Relaxed structures from a DFT study of an O vacancy holding one H in amorphous In-Ga-Sn-Zn oxide (In:Ga:Sn:Zn = 2:1:1:2)

They can include metastable forms and reference structures, such as a clean host or a free molecule. Learned potentials proposed many of the starting structures, and made any amorphous part.

A periodic cell (Ga10HIn20O84Sn10Zn20, net moment 1 μB), relaxed in HSE06:
145
Lattice="12.2113 0 0 0 12.2113 0 0 0 12.2113" pbc="T T T"
O 1.746 7.024 0.044
O 0.718 10.868 0.115
Zn 10.252 2.444 0.238
Zn 8.271 0.248 0.464
O 3.647 9.173 0.455
O 4.926 2.251 0.635
In 5.977 6.273 0.592
Zn 6.795 3.054 0.806
Sn 1.447 0.427 0.878
O 5.501 11.302 0.991
In 10.852 10.795 1.091
O 8.689 10.798 1.185
O 8.35 2.044 1.389
O 6.258 8.383 1.372
Zn 1.868 9.662 1.408
In 9.061 5.358 1.566
O 12.067 8.954 1.583
O 11.298 3.138 1.709
Ga 12.203 4.739 1.654
Ga 2.531 6.634 1.681
O 8.991 7.856 1.652
O 6.927 4.813 1.798
O 4.337 6.339 1.887
O 1.921 2.008 2.022
O 12.099 0.09 2.348
O 10.953 5.941 2.254
O 2.374 11.371 2.317
O 1.634 5.22 2.359
In 3.877 2.259 2.525
In 7.961 9.545 2.558
Zn 4.322 11.263 2.571
O 2.577 8.197 2.73
In 4.958 7.939 3.024
In 10.852 7.964 2.972
In 12.097 2.184 3.298
O 10.01 10.071 3.303
Sn 8.554 2.182 3.377
O 9.074 4.119 3.496
O 4.677 0.681 3.595
O 4.022 3.962 3.631
O 6.619 2.632 3.734
O 4.879 9.797 3.673
O 7.887 0.209 3.804
In 5.992 4.632 3.9
O 10.24 1.353 4.06
O 6.345 6.687 4.108
In 1.051 11.794 4.138
O 0.056 4.118 4.254
In 2.127 4.617 4.408
O 9.611 6.936 4.383
O 0.227 8.284 4.443
Ga 2.029 8.647 4.418
Sn 9.715 11.617 4.524
O 7.542 9.194 4.566
O 1.235 1.589 4.761
Sn 6.153 1.001 4.943
In 10.459 4.989 4.907
Ga 7.926 7.43 4.866
H 2.669 6.313 5.017
O 2.308 10.428 5.051
O 11.526 11.331 5.351
Zn 4.574 10.176 5.465
O 7.832 1.706 6.011
O 5.91 11.464 5.979
O 6.062 4.477 6.072
O 2.594 3.695 6.286
O 8.908 11.2 6.318
In 11.997 8.141 6.41
O 5.04 1.789 6.466
O 11.307 6.138 6.544
Zn 3.174 7.435 6.468
Zn 7.31 10.05 6.462
O 9.299 4.43 6.622
O 7.876 7.217 6.689
Sn 1.385 2.176 6.752
Zn 7.579 3.485 6.786
O 1.332 0.159 6.906
Zn 4.45 3.578 6.991
Zn 6.336 6.136 7.018
O 3.704 9.345 6.975
Ga 2.354 10.743 7.032
O 12.111 3.406 7.234
Ga 8.562 0.548 7.274
O 1.436 7.082 7.405
O 4.589 6.758 7.494
O 0.845 9.723 7.506
In 11.636 11.514 7.475
Zn 5.325 0.302 7.661
O 10.256 1.081 7.728
Zn 0.483 5.262 7.671
O 10.501 8.509 7.71
In 9.569 6.593 7.751
In 10.204 3.195 8.171
O 3.658 11.635 8.184
O 6.567 9.694 8.264
O 7.185 0.301 8.506
O 1.943 2.246 8.747
O 8.055 3.163 8.751
Ga 1.517 8.219 8.845
Zn 4.533 9.776 8.84
O 4.551 4.28 8.896
O 6.743 6.181 9.079
O 10.428 10.995 9.134
O 9.847 5.197 9.319
Zn 7.102 8.169 9.332
Sn 4.676 6.268 9.416
O 0.706 11.886 9.449
Ga 10.517 9.18 9.51
In 2.649 0.528 9.631
O 0.37 5.118 9.644
O 9.042 7.979 9.705
O 2.621 9.441 9.692
Zn 7.111 1.861 9.802
O 2.675 6.713 9.802
Zn 7.07 10.994 9.802
O 0.104 8.556 10.036
O 4.664 1.604 10.076
O 10.957 2.556 10.057
In 11.171 0.449 10.334
In 7.95 4.825 10.251
In 0.792 3.035 10.353
O 5.079 8.108 10.359
Zn 1.045 10.332 10.52
O 5.159 10.914 10.539
Sn 4.513 3.507 10.762
Ga 10.899 5.22 10.916
Ga 1.686 5.583 10.987
O 6.57 3.448 11.084
O 2.586 3.915 11.136
Zn 3.113 8.179 11.147
O 7.032 0.544 11.248
O 7.365 9.404 11.197
O 4.766 5.477 11.322
O 10.377 9.501 11.539
O 0.537 1.421 11.625
O 3.03 0.247 11.727
Sn 5.05 0.425 11.75
O 10.568 6.819 11.744
O 7.783 6.39 11.812
Sn 8.933 8.105 11.792
O 9.498 4.249 11.929
O 0.195 4.733 12.007
Zn 11.993 8.067 12.042
O 10.19 0.464 12.134
Sn 5.516 9.569 12.052

A periodic cell (Ga10HIn20O84Sn10Zn20, charge -1), relaxed in r2SCAN:
145
Lattice="12.2113 0 0 0 12.2113 0 0 0 12.2113" pbc="T T T"
O 1.725 7.024 0.043
O 0.72 10.84 0.121
Zn 10.186 2.449 0.207
O 3.64 9.203 0.449
Zn 8.252 0.229 0.488
O 4.928 2.267 0.628
In 5.95 6.298 0.615
Zn 6.797 3.067 0.81
Sn 1.455 0.396 0.88
O 5.533 11.318 0.987
O 8.627 10.743 1.144
In 10.828 10.779 1.11
O 8.337 2.032 1.383
O 6.222 8.379 1.387
Zn 1.841 9.635 1.432
In 9.041 5.428 1.562
O 12.06 8.934 1.571
O 11.261 3.096 1.674
Ga 12.177 4.699 1.664
Ga 2.504 6.605 1.688
O 8.966 7.841 1.685
O 6.909 4.814 1.797
O 4.317 6.313 1.926
O 1.905 2.009 2
O 1.643 5.138 2.292
O 10.957 5.926 2.296
O 2.394 11.35 2.32
O 12.105 0.056 2.355
In 3.871 2.253 2.524
In 7.863 9.563 2.583
Zn 4.333 11.256 2.554
O 2.56 8.201 2.689
In 10.872 7.979 3.001
In 4.875 7.948 3.087
O 10.01 10.082 3.247
In 12.097 2.129 3.263
Sn 8.55 2.183 3.387
O 9.035 4.138 3.503
O 4.65 0.664 3.608
O 5.098 9.864 3.63
O 6.598 2.62 3.712
O 4.025 3.935 3.654
O 7.874 0.183 3.788
In 5.993 4.645 3.886
O 10.239 1.338 4.067
O 6.377 6.712 4.101
O 0.021 4.06 4.188
In 1.09 11.754 4.166
In 2.094 4.563 4.405
O 9.641 6.957 4.426
O 0.297 8.355 4.41
Ga 2.167 8.549 4.488
Sn 9.711 11.592 4.522
O 7.638 9.232 4.633
O 1.252 1.581 4.751
Sn 6.145 0.997 4.945
In 10.473 4.983 4.881
Ga 7.944 7.445 4.884
H 2.442 6.163 5.019
O 2.424 10.462 5.069
O 11.531 11.291 5.347
Zn 4.576 10.179 5.418
O 7.867 1.733 5.984
O 5.909 11.474 6.006
O 6.055 4.485 6.065
O 2.594 3.657 6.326
O 8.924 11.217 6.34
Zn 3.254 7.542 6.386
In 12.059 8.127 6.374
O 5.069 1.811 6.487
O 11.363 6.117 6.512
Zn 7.311 10.063 6.476
O 9.29 4.468 6.623
O 7.874 7.232 6.711
Sn 1.369 2.154 6.767
Zn 7.571 3.503 6.78
O 1.315 0.14 6.905
Zn 4.443 3.589 6.994
Zn 6.336 6.146 7.002
O 3.802 9.426 7.049
Ga 2.406 10.764 7.037
O 12.098 3.422 7.221
Ga 8.572 0.575 7.275
O 1.495 7.074 7.393
O 4.58 6.755 7.459
O 0.889 9.716 7.497
In 11.628 11.463 7.477
Zn 0.558 5.263 7.645
Zn 5.313 0.32 7.689
In 9.604 6.576 7.711
O 10.537 8.501 7.68
O 10.268 1.088 7.776
In 10.207 3.217 8.186
O 3.643 11.704 8.223
O 6.63 9.719 8.279
O 7.188 0.33 8.5
O 8.043 3.185 8.736
O 1.885 2.245 8.782
Ga 1.539 8.228 8.822
O 4.543 4.29 8.893
Zn 4.556 9.81 8.868
O 6.74 6.197 9.069
O 10.361 10.967 9.12
O 9.855 5.198 9.319
Zn 7.135 8.168 9.297
Sn 4.667 6.292 9.398
O 0.651 11.838 9.434
Ga 10.52 9.154 9.49
O 0.374 5.13 9.627
In 2.587 0.53 9.679
O 9.063 7.952 9.705
O 2.614 9.463 9.709
Zn 7.112 1.883 9.796
O 2.673 6.734 9.81
Zn 7.119 11.011 9.797
O 0.101 8.527 10.022
O 4.663 1.616 10.069
O 10.903 2.566 10.117
In 11.124 0.433 10.317
In 7.94 4.851 10.256
O 5.071 8.137 10.339
In 0.755 3.05 10.395
Zn 1.027 10.307 10.534
O 5.185 10.926 10.519
Sn 4.505 3.52 10.773
Ga 10.881 5.231 10.923
Ga 1.676 5.595 10.98
O 6.574 3.454 11.086
O 7.064 0.552 11.23
O 2.572 3.926 11.162
Zn 3.097 8.195 11.159
O 7.372 9.407 11.175
O 4.759 5.5 11.32
O 10.392 9.506 11.537
O 0.569 1.359 11.577
O 3.049 0.22 11.748
Sn 5.069 0.434 11.735
O 7.764 6.413 11.82
O 10.554 6.815 11.789
Sn 8.924 8.131 11.81
O 9.46 4.268 11.931
O 0.166 4.717 12
Zn 12.001 8.058 12.033
Sn 5.519 9.57 12.044
O 10.175 0.448 12.152

A periodic cell (Ga10HIn20O84Sn10Zn20, charge -1), relaxed in HSE06:
145
Lattice="12.2113 0 0 0 12.2113 0 0 0 12.2113" pbc="T T T"
O 1.731 7.018 0.042
O 0.724 10.848 0.129
Zn 10.205 2.447 0.219
O 3.658 9.192 0.45
Zn 8.258 0.229 0.471
O 4.934 2.26 0.632
In 5.967 6.299 0.615
Zn 6.8 3.072 0.803
Sn 1.454 0.399 0.884
O 5.518 11.322 0.977
In 10.838 10.777 1.1
O 8.668 10.779 1.197
O 8.339 2.034 1.383
O 6.236 8.385 1.396
Zn 1.853 9.641 1.44
In 9.058 5.403 1.572
O 12.038 8.947 1.575
O 11.292 3.093 1.675
Ga 12.19 4.698 1.651
Ga 2.509 6.603 1.687
O 8.983 7.833 1.655
O 6.928 4.824 1.796
O 4.326 6.338 1.907
O 1.92 1.987 2.019
O 10.97 5.937 2.248
O 1.648 5.135 2.287
O 2.388 11.36 2.317
O 12.104 0.052 2.353
In 3.877 2.253 2.514
In 7.925 9.519 2.565
Zn 4.335 11.266 2.558
O 2.535 8.189 2.687
In 10.885 7.965 3.005
In 4.891 7.943 3.079
In 12.087 2.13 3.272
O 10.003 10.06 3.294
Sn 8.553 2.18 3.373
O 9.079 4.114 3.483
O 4.684 0.686 3.59
O 4.023 3.94 3.627
O 5.003 9.84 3.642
O 6.624 2.639 3.733
O 7.877 0.206 3.801
In 5.977 4.637 3.896
O 10.23 1.327 4.043
O 6.358 6.689 4.101
O 0.015 4.058 4.191
In 1.066 11.752 4.157
In 2.088 4.551 4.394
O 9.619 6.917 4.374
O 0.279 8.348 4.428
Ga 2.157 8.537 4.487
Sn 9.707 11.598 4.52
O 7.592 9.193 4.594
O 1.204 1.559 4.767
Sn 6.162 1.001 4.939
In 10.472 4.968 4.895
Ga 7.937 7.419 4.869
H 2.363 6.141 5.021
O 2.381 10.477 5.083
Zn 4.528 10.205 5.421
O 11.517 11.317 5.355
O 7.862 1.721 5.994
O 5.902 11.474 5.979
O 6.06 4.485 6.071
O 2.608 3.605 6.285
O 8.905 11.214 6.32
Zn 3.254 7.566 6.416
In 12.065 8.131 6.39
O 5.09 1.806 6.472
O 11.342 6.13 6.51
Zn 7.295 10.064 6.455
O 9.308 4.438 6.62
O 7.893 7.195 6.689
Sn 1.357 2.159 6.768
Zn 7.58 3.493 6.778
O 1.303 0.161 6.938
Zn 4.447 3.576 6.989
Zn 6.329 6.147 7.013
Ga 2.383 10.776 7.047
O 3.78 9.452 7.059
O 12.1 3.424 7.219
Ga 8.568 0.565 7.272
O 1.476 7.089 7.416
O 4.586 6.776 7.484
O 0.873 9.732 7.512
In 11.631 11.484 7.478
Zn 5.316 0.308 7.662
Zn 0.527 5.277 7.658
In 9.606 6.58 7.718
O 10.551 8.484 7.699
O 10.26 1.085 7.756
In 10.209 3.204 8.181
O 3.638 11.72 8.224
O 6.621 9.715 8.276
O 7.188 0.324 8.5
O 8.055 3.182 8.745
O 1.881 2.258 8.782
Ga 1.531 8.239 8.837
O 4.546 4.297 8.896
Zn 4.546 9.814 8.874
O 6.739 6.19 9.074
O 10.405 10.978 9.125
O 9.848 5.201 9.314
Zn 7.115 8.173 9.322
Sn 4.673 6.29 9.408
Ga 10.525 9.164 9.497
O 0.678 11.866 9.461
O 0.372 5.129 9.635
In 2.603 0.556 9.669
O 9.052 7.977 9.701
O 2.618 9.453 9.719
Zn 7.107 1.879 9.794
O 2.686 6.725 9.815
Zn 7.095 11.006 9.795
O 0.105 8.55 10.036
O 4.661 1.631 10.086
O 10.932 2.56 10.089
In 11.154 0.443 10.328
In 7.942 4.848 10.251
O 5.087 8.126 10.35
In 0.768 3.052 10.402
Zn 1.041 10.322 10.536
O 5.18 10.923 10.535
Sn 4.513 3.531 10.767
Ga 10.887 5.226 10.913
Ga 1.681 5.594 10.978
O 6.573 3.46 11.079
O 2.586 3.931 11.15
O 7.045 0.554 11.236
Zn 3.113 8.184 11.162
O 7.372 9.41 11.207
O 4.779 5.497 11.323
O 10.374 9.505 11.537
O 0.559 1.386 11.611
O 3.042 0.243 11.738
Sn 5.059 0.438 11.736
O 10.561 6.82 11.745
O 7.763 6.412 11.803
Sn 8.931 8.113 11.791
O 9.473 4.27 11.932
O 0.173 4.712 11.99
Zn 11.995 8.06 12.04
O 10.179 0.451 12.132
Sn 5.524 9.576 12.058

A periodic cell (Ga10In20O85Sn10Zn20), relaxed in r2SCAN:
145
Lattice="12.2113 0 0 0 12.2113 0 0 0 12.2113" pbc="T T T"
O 0.724 10.908 0.044
Zn 10.269 2.433 0.242
O 3.592 9.378 0.356
Zn 8.26 0.246 0.484
In 5.947 6.378 0.498
O 4.921 2.237 0.573
Sn 1.456 0.477 0.836
Zn 6.784 3.085 0.794
O 5.565 11.314 0.997
O 8.657 10.759 1.134
In 10.837 10.803 1.082
Zn 1.859 9.757 1.315
O 8.345 2.052 1.361
In 9.012 5.41 1.512
O 6.24 8.421 1.465
Ga 12.19 4.761 1.638
Ga 2.519 6.69 1.592
O 8.987 7.863 1.647
O 12.03 8.992 1.552
O 11.282 3.155 1.724
O 6.878 4.842 1.756
O 4.311 6.369 1.812
O 1.917 2.1 1.947
O 12.113 0.11 2.323
O 1.612 5.317 2.348
O 10.915 5.918 2.292
O 2.395 11.446 2.289
In 3.872 2.288 2.521
O 2.499 8.31 2.504
Zn 4.325 11.237 2.524
In 7.89 9.55 2.559
In 10.814 7.979 2.942
In 4.88 7.835 3.143
In 12.159 2.205 3.285
O 9.981 10.073 3.276
Sn 8.569 2.195 3.36
O 9.01 4.157 3.502
O 4.652 0.666 3.568
O 4.043 4.019 3.622
O 4.859 9.768 3.633
O 6.596 2.62 3.68
O 7.896 0.21 3.772
In 6.058 4.641 3.869
O 10.27 1.377 4.062
O 6.38 6.686 4.146
In 1.093 11.742 4.106
Ga 1.969 8.473 4.225
O 0.13 4.154 4.26
In 2.199 4.816 4.356
O 9.612 6.981 4.423
O 0.195 8.121 4.399
Sn 9.728 11.622 4.507
O 7.515 9.215 4.609
O 1.37 1.585 4.677
O 3.009 6.956 4.745
In 10.491 5.031 4.839
Sn 6.136 1.008 4.912
Ga 7.93 7.455 4.917
O 2.229 10.2 4.962
O 11.553 11.297 5.31
Zn 4.664 10.155 5.421
O 7.807 1.719 5.991
O 5.929 11.482 5.982
O 6.072 4.495 6.084
O 2.591 3.892 6.256
O 8.914 11.183 6.304
O 4.964 1.802 6.422
In 12.041 8.14 6.391
O 11.371 6.117 6.53
Zn 7.317 10.046 6.474
Sn 1.482 2.197 6.641
O 9.32 4.454 6.584
Zn 3.342 7.368 6.607
O 1.403 0.122 6.781
Zn 7.603 3.502 6.774
O 7.896 7.246 6.753
O 3.755 9.33 6.881
Ga 2.38 10.685 6.922
Zn 4.459 3.604 6.98
Zn 6.404 6.096 7.094
Ga 8.575 0.547 7.236
O 12.178 3.371 7.208
O 1.519 7.059 7.358
In 11.685 11.529 7.439
O 0.888 9.701 7.494
O 10.29 1.076 7.599
Zn 0.578 5.227 7.599
Zn 5.351 0.364 7.657
In 9.636 6.57 7.739
O 4.777 6.925 7.696
O 10.539 8.518 7.689
In 10.245 3.179 8.099
O 3.695 11.615 8.094
O 6.558 9.658 8.277
O 7.206 0.271 8.476
O 2.059 2.24 8.621
O 8.103 3.128 8.706
Zn 4.563 9.861 8.727
Ga 1.593 8.165 8.829
O 4.614 4.24 8.878
O 10.455 11.004 9.101
O 6.824 6.157 9.163
O 9.906 5.165 9.304
Zn 7.212 8.138 9.255
O 0.756 11.875 9.393
Sn 4.755 6.193 9.536
Ga 10.576 9.186 9.486
In 2.701 0.507 9.553
O 0.413 5.105 9.592
O 2.749 9.387 9.627
O 9.115 7.949 9.682
Zn 7.192 1.821 9.785
O 2.743 6.674 9.787
Zn 7.111 10.978 9.82
O 4.717 1.514 9.986
O 10.976 2.5 9.972
O 0.184 8.566 10.013
In 0.806 2.998 10.202
In 11.205 0.402 10.349
In 8.026 4.758 10.275
Zn 1.169 10.324 10.477
O 5.179 10.848 10.504
Sn 4.532 3.39 10.749
Ga 10.949 5.225 10.9
Ga 1.721 5.533 10.949
O 5.162 7.807 10.882
O 6.633 3.353 11.044
O 2.577 3.833 11.046
O 7.389 9.369 11.148
O 7.073 0.471 11.203
Zn 3.149 8.17 11.172
O 4.764 5.288 11.379
O 10.415 9.515 11.488
O 0.523 1.45 11.58
O 3.041 0.269 11.674
Sn 5.073 0.373 11.713
O 10.616 6.821 11.752
Sn 8.969 8.114 11.776
O 9.549 4.222 11.9
O 7.86 6.352 11.863
O 0.227 4.736 11.996
Zn 12.041 8.088 12.014
O 10.19 0.465 12.147
Sn 5.54 9.544 12.084
O 1.739 7.031 12.165

A periodic cell (Ga10HIn20O84Sn10Zn20, charge +1), relaxed in r2SCAN:
145
Lattice="12.2113 0 0 0 12.2113 0 0 0 12.2113" pbc="T T T"
O 1.759 6.965 0.032
O 0.665 10.927 0.129
Zn 10.204 2.419 0.261
O 3.554 9.147 0.327
Zn 8.252 0.232 0.477
O 4.999 2.203 0.55
In 5.975 6.255 0.606
Zn 6.853 3.023 0.765
Sn 1.499 0.443 0.907
O 5.508 11.229 0.939
O 8.593 10.729 1.099
In 10.817 10.782 1.094
O 6.197 8.34 1.335
O 8.374 2.017 1.414
Zn 1.866 9.621 1.419
In 9.029 5.363 1.516
O 12.124 8.91 1.476
O 11.254 3.105 1.721
Ga 12.175 4.702 1.719
Ga 2.528 6.62 1.699
O 8.948 7.836 1.682
O 6.926 4.764 1.774
O 4.331 6.263 1.911
O 2.015 2.059 2.005
O 2.406 11.336 2.299
O 12.161 0.111 2.413
O 1.601 5.238 2.443
O 10.892 5.88 2.352
In 4.023 2.208 2.45
In 7.81 9.58 2.533
Zn 4.339 11.183 2.525
O 2.633 8.195 2.734
In 10.86 7.969 2.837
In 4.914 7.901 3.047
O 10.055 10.096 3.151
In 11.988 2.093 3.312
Sn 8.508 2.175 3.442
O 4.63 0.59 3.582
O 6.518 2.576 3.618
O 4.066 3.917 3.605
O 8.97 4.15 3.588
O 5.125 9.805 3.624
O 7.846 0.156 3.767
In 6.068 4.638 3.861
O 10.197 1.299 4.11
O 6.463 6.724 4.059
In 2.084 4.101 4.231
O 12.186 4.057 4.206
In 1.135 11.773 4.17
O 0.267 8.327 4.284
O 9.788 7.161 4.54
Ga 2.106 8.413 4.526
Sn 9.675 11.543 4.478
O 7.71 9.293 4.6
O 1.355 1.731 4.701
Sn 6.101 0.975 4.913
In 10.485 5.082 4.892
Ga 7.997 7.505 4.868
O 2.421 10.378 5.012
O 11.507 11.159 5.315
Zn 4.581 10.169 5.393
O 7.827 1.79 5.885
O 6.099 4.495 6.023
In 11.525 8.425 6.032
O 5.892 11.466 5.994
O 2.606 3.79 6.26
O 8.912 11.231 6.314
O 4.986 1.798 6.422
Zn 3.272 7.509 6.437
Zn 7.312 10.08 6.474
O 9.351 4.555 6.634
O 11.415 6.314 6.558
Zn 7.64 3.56 6.747
O 7.903 7.263 6.686
O 1.283 0.165 6.756
Sn 1.417 2.215 6.757
Zn 6.374 6.172 6.947
Ga 2.391 10.782 6.938
Zn 4.492 3.607 6.952
O 3.764 9.39 6.997
Ga 8.551 0.626 7.182
O 12.138 3.471 7.214
O 0.793 9.723 7.26
In 11.574 11.586 7.436
O 10.273 1.149 7.542
O 4.621 6.713 7.477
Zn 5.293 0.343 7.665
Zn 0.439 5.318 7.691
O 10.402 8.655 7.661
In 9.601 6.628 7.786
O 1.708 6.955 7.773
O 3.612 11.677 8.138
In 10.242 3.212 8.159
O 6.616 9.709 8.261
O 7.183 0.345 8.422
H 2.25 6.608 8.638
Ga 1.235 8.55 8.611
O 1.953 2.236 8.724
O 8.105 3.157 8.678
Zn 4.545 9.772 8.797
O 4.655 4.201 8.864
O 6.841 6.174 9.047
O 10.341 11.091 9.122
O 9.913 5.189 9.33
Zn 7.138 8.173 9.297
Sn 4.8 6.188 9.407
O 0.705 11.809 9.386
Ga 10.427 9.28 9.512
In 2.638 0.512 9.644
O 2.541 9.397 9.615
O 0.395 5.098 9.691
O 9.083 7.946 9.688
Zn 7.184 1.838 9.756
O 2.82 6.452 9.849
Zn 7.102 11.013 9.759
O 4.676 1.529 10.016
O 10.96 2.481 10.032
O -0.001 8.644 9.973
In 8 4.793 10.241
In 0.783 3.01 10.341
O 5.054 8.072 10.312
In 11.216 0.392 10.406
O 5.149 10.865 10.457
Zn 1.133 10.351 10.614
Sn 4.561 3.427 10.746
Ga 10.943 5.216 10.944
O 6.655 3.353 11.033
Zn 3.049 8.095 11.018
Ga 1.741 5.471 11.066
O 7.343 9.33 11.139
O 7.088 0.454 11.169
O 2.622 3.795 11.17
O 4.877 5.378 11.314
O 10.336 9.521 11.528
O 0.591 1.382 11.599
O 3.052 0.186 11.724
Sn 5.085 0.354 11.688
O 7.816 6.345 11.835
O 10.579 6.803 11.804
Sn 8.916 8.1 11.804
O 9.521 4.215 11.911
Zn 12.016 8.064 11.943
Sn 5.464 9.491 11.975
O 0.211 4.687 12.07
O 10.201 0.442 12.204

A periodic cell (Ga10HIn20O84Sn10Zn20, charge +1), relaxed in HSE06:
145
Lattice="12.2113 0 0 0 12.2113 0 0 0 12.2113" pbc="T T T"
O 1.768 6.955 0.038
O 0.667 10.932 0.149
Zn 10.236 2.412 0.263
O 3.575 9.14 0.338
Zn 8.259 0.234 0.45
O 5.002 2.198 0.548
In 5.991 6.253 0.608
Zn 6.851 3.03 0.755
Sn 1.492 0.45 0.91
O 5.493 11.234 0.926
O 8.629 10.765 1.143
In 10.817 10.774 1.083
O 6.211 8.34 1.341
O 8.375 2.022 1.4
Zn 1.872 9.627 1.431
In 9.046 5.32 1.521
O 12.096 8.924 1.486
O 11.287 3.103 1.717
Ga 12.19 4.704 1.698
Ga 2.533 6.611 1.704
O 8.976 7.846 1.654
O 6.939 4.769 1.776
O 4.34 6.281 1.903
O 2.035 2.044 2.01
O 10.907 5.893 2.283
O 2.4 11.351 2.297
O 12.16 0.132 2.413
In 4.028 2.2 2.434
O 1.61 5.221 2.441
In 7.888 9.541 2.52
Zn 4.343 11.19 2.526
O 2.604 8.181 2.732
In 10.865 7.953 2.849
In 4.931 7.9 3.038
O 10.05 10.093 3.193
In 11.97 2.103 3.325
Sn 8.507 2.179 3.41
O 9.024 4.126 3.547
O 4.675 0.608 3.558
O 6.545 2.599 3.642
O 4.055 3.904 3.583
O 5.021 9.78 3.641
O 7.857 0.185 3.776
In 6.033 4.632 3.869
O 10.183 1.318 4.093
O 6.435 6.694 4.062
In 2.077 4.07 4.215
O 12.185 4.063 4.213
In 1.124 11.791 4.151
O 0.244 8.333 4.309
O 9.758 7.09 4.492
Ga 2.096 8.428 4.519
Sn 9.687 11.572 4.474
O 7.652 9.236 4.56
O 1.324 1.724 4.712
Sn 6.122 0.981 4.906
In 10.477 5.053 4.907
Ga 7.986 7.465 4.854
O 2.381 10.409 5.025
O 11.514 11.25 5.31
Zn 4.546 10.19 5.404
O 7.817 1.772 5.907
O 6.097 4.493 6.028
O 5.895 11.466 5.968
In 11.578 8.379 6.082
O 2.604 3.762 6.234
O 8.906 11.225 6.286
O 4.998 1.792 6.401
Zn 3.263 7.523 6.46
Zn 7.305 10.076 6.45
O 9.358 4.523 6.63
O 11.397 6.295 6.564
Zn 7.639 3.543 6.748
O 7.912 7.226 6.67
O 1.277 0.194 6.804
Sn 1.405 2.224 6.763
Ga 2.371 10.803 6.945
Zn 4.491 3.595 6.95
Zn 6.361 6.169 6.963
O 3.733 9.411 7.006
Ga 8.543 0.607 7.181
O 12.129 3.461 7.212
O 0.783 9.737 7.281
In 11.575 11.61 7.427
O 10.256 1.14 7.547
O 4.62 6.73 7.501
Zn 5.298 0.333 7.633
Zn 0.422 5.311 7.708
O 10.423 8.625 7.672
In 9.59 6.625 7.79
O 1.687 6.975 7.8
O 3.611 11.691 8.136
In 10.236 3.197 8.158
O 6.605 9.703 8.253
O 7.181 0.336 8.422
H 2.233 6.624 8.645
Ga 1.245 8.576 8.637
O 1.951 2.253 8.726
O 8.111 3.156 8.69
Zn 4.533 9.777 8.802
O 4.651 4.208 8.872
O 6.833 6.169 9.057
O 10.389 11.088 9.114
O 9.904 5.189 9.322
Zn 7.119 8.178 9.319
Sn 4.798 6.187 9.418
O 0.731 11.838 9.414
Ga 10.438 9.281 9.517
In 2.652 0.537 9.628
O 2.552 9.4 9.639
O 0.397 5.087 9.693
O 9.073 7.964 9.68
Zn 7.172 1.835 9.752
Zn 7.076 11.01 9.755
O 2.825 6.453 9.853
O 4.673 1.544 10.032
O 10.988 2.478 10.009
O 0.01 8.675 9.992
In 8 4.791 10.237
O 5.067 8.061 10.33
In 11.234 0.402 10.399
In 0.796 3.008 10.353
O 5.146 10.86 10.471
Zn 1.146 10.377 10.627
Sn 4.566 3.437 10.745
Ga 10.946 5.21 10.932
O 6.65 3.363 11.025
Zn 3.066 8.088 11.031
Ga 1.746 5.473 11.062
O 7.065 0.456 11.171
O 2.634 3.803 11.162
O 7.343 9.324 11.165
O 4.89 5.377 11.32
O 10.318 9.518 11.526
O 0.573 1.404 11.629
O 3.041 0.206 11.711
Sn 5.071 0.354 11.685
O 7.824 6.337 11.834
O 10.587 6.809 11.752
Sn 8.925 8.079 11.785
O 9.534 4.212 11.906
Zn 12.008 8.068 11.955
Sn 5.472 9.494 11.989
O 0.219 4.685 12.055
O 10.206 0.437 12.177
